SnCdS2 (P4mm, tetragonal), external pressure of 2 GPa; RPBE (remark: doubtful); density of states within about 0.2 eV of the Fermi energy 0.186 states/eV per atom
Ta2HfVSi2 (Amm2, orthorhombic), external pressure of 6 GPa; GGA-PBEsol; density of states within about 0.2 eV of the Fermi energy 0.676 states/eV per atom
In2Pt (I4/mcm, tetragonal); LDA; density of states within about 0.2 eV of the Fermi energy 0.376 states/eV per atom
Ta3ZrSi4 (Pmm2, orthorhombic); WC; density of states within about 0.2 eV of the Fermi energy 0.446 states/eV per atom